At the r²SCAN level, Ni₂₁Cd₅In₉Sb₇ (P-6, #174) shows a formation enthalpy of -0.13 eV per atom. At the r²SCAN level, the (1 0 1) facet of NaAgScInO₄ (P2₁/m, #11) shows an ionization energy of 4.95 eV. According to r²SCAN, KThPt4 (R32) has a net magnetic moment μ of 0.00 μ_B/atom. According to r²SCAN+rVV10, the (1 3 1) facet of Ho₃Er₂Se₆ (C2/m, #12) has an electron work function of 2.83 eV.